Simulation summary

Calculations on a surface Hf atom (bonded to 6 O, and to N of the adsorbate; 3.2 Å below the adsorbate-free surface's top heavy atom) beside intact adsorbed trimethyl(pyrrolidino)silane on amorphous HfO2 with 6.7 OH per nm² (coverage 0.84 per nm²) with r2SCAN ΔSCF on r2SCAN+rVV10 geometries (remark: its lab check passed, but had no case like this; one small patch, and a learned potential made the glass; less sure for a transition metal in a compound) yield a Hf 4f7/2 binding energy shift relative to the substrate peak of 0.29 eV, a Hf 4f7/2 XPS shift due to initial-state effects, measured from the substrate's own peak of 0.29 eV and a final-state term of ΔE$_B$(Hf 4f7/2) relative to the substrate peak of 0.00 eV.